Computed values

When MgHf2C (space group R3m) is calculated with vdW-DF2 (remark: doubtful: it includes the strain energy of another functional's geometry), the formation energy is -0.46 eV per atom.
When ordered Cs0.5Li0.5CuBr2 (space group I222) is calculated with HSE06, the computed energy band gap is 3.72 eV.
We ran PBEsol on HgMg3Se4 (space group P-43m) and found that its average volume per atom is 26.8 Å3/atom.
When Li2GeSe3 (space group Imm2) is calculated with PBEsol, the electron effective mass m* is 0.33 m0.
We ran LDA on α-MgH2 and found that its formation energy is -0.30 eV per atom. Experiment gives it a formation enthalpy of -74 kJ/mol (from hydrogen-saturated metal and H2 gas, van't Hoff plot).
We ran MACE-MPA-0+D3(BJ) (machine-learned potential) on LaGa2Cu3O6 (space group C2/m) and found that its isotropic shear modulus μ (Hill approximation) is 41.90 GPa, its Young's modulus E in the Hill approximation is 112.7 GPa, its highest Gamma-point phonon wavenumber of the calculated cell is 698.6 1/cm, its Poisson's ratio (Hill) is 0.345, its polycrystalline longitudinal elastic wave velocity vl is 5.448 km s⁻¹ and its transverse elastic wave velocity in the polycrystal is 2.647 km s⁻¹.
When Zn2GaAl (space group C2/m) (at 8 GPa) is calculated with PBEsol, the mean density of states in a window of roughly ±0.2 eV centred on EF is 0.286 states/eV per atom and the ⟨vF⟩ is 13.80 10⁵ m/s.
When YPdAg4 (space group F-43m) (using the CaPdAg4 cell parameters) is calculated with HSE06, the mean density of states in a window of roughly ±0.2 eV centred on EF is 0.601 states/eV per atom.
We ran PBEsol on ordered In0.5Ga0.5P0.5Sb0.25As0.25 (space group P2) and found that its K0 is 62 GPa.
When ScTaO4 (space group I-4m2) (uniaxially strained by -0.75% along [001]) is calculated with r2SCAN, the mean lateral strain ε_lat is 0.187 %.
When IrAsO4 (space group I41md) is calculated with r2SCAN, the average volume per atom is 10.3 Å3/atom.
We ran HISS+SOC on ordered Cd0.25Zn0.75Te0.25S0.25Se0.5 (space group Amm2) and found that its computed min. direct gap is 1.169 eV.
When BaSrCu2S2F2 (space group P4mm) (+2.4% shear strain between [110] and [001]) is calculated with optB86b-vdW, the computed min. direct gap is 1.653 eV.
When ordered In0.8Al0.2As0.2Sb0.8 (space group R3m) is calculated with PET-MAD-S 1.6 (machine-learned potential), the elastic tensor component C44 is 21.14 GPa, the Poisson's ratio (Hill) is 0.290, the hardness (Vickers, empirical estimate) is 3.453 GPa, the polycrystalline longitudinal elastic wave velocity vl is 3.794 km s⁻¹, the transverse elastic wave velocity in the polycrystal is 2.064 km s⁻¹ and the Debye temperature derived from elastic moduli is 215.0 K.
We ran PBEsol on Hf2ZrGa3Al6 (space group Fmmm) ((001) in-plane biaxial strain of +1.6%) (remark: without LO-TO splitting) and found that its highest Γ-point phonon frequency is 316 1/cm.
We ran vdW-DF3-opt2 on NbRuIrMo (space group Pmmm) and found that its average volume per atom is 15.2 Å3/atom.
When ordered InSe0.25S0.75 (space group Cm) ((100) in-plane biaxial strain of -0.5%) is calculated with rVV10, the lowest zone-centre optic mode frequency (negative when imaginary) is 42.76 1/cm.
We ran r2SCAN on MgNiO2 (space group I41/amd) ((001) in-plane biaxial strain of +1%) (remark: not the ground state) and found that its average volume per atom is 9.3 Å3/atom.
When ordered AlSe0.75S0.25 (space group Cm) is calculated with LDA, the average volume per atom is 23.2 Å3/atom.
When Ba2OsBiO6 (space group R-3) (uniaxially strained by +0.75% along [1-100]) is calculated with PBEsol (remark: not the ground state), the maximum spin magnetic moment on a single atom is 1.501 μB, the elastic strain energy is -0.090 meV atom⁻¹ and the uniaxial stress (tension positive) is 0.447 GPa.
We ran PET-MAD-S 1.6 (machine-learned potential) on K2NaZnF6 (space group I4/m) (remark: doubtful) and found that its isotropic shear modulus μ (Hill approximation) is 24.02 GPa, its Young's modulus E in the Hill approximation is 61.89 GPa, its elastic tensor component C11 is 79.40 GPa, its elastic tensor component C12 is 40.07 GPa, its elastic tensor component C13 is 26.91 GPa and its elastic tensor component C33 is 92.20 GPa.
When KCuInGaTe4 (space group I-4) is calculated with r2SCAN (remark: without LO-TO splitting), the highest Γ-point phonon frequency is 209 1/cm.
We ran PBEsol+SOC on CaAu3SnGe (space group P-6m2) and found that its mean density of states in a window of roughly ±0.2 eV centred on EF is 0.446 states/eV per atom.
We ran MACE-MPA-0 (machine-learned potential) on Sr4NiPtCu2P4 (space group Imm2) ((001) in-plane biaxial strain of +2%) and found that its lowest zone-centre optic mode frequency (negative when imaginary) is 62.68 1/cm.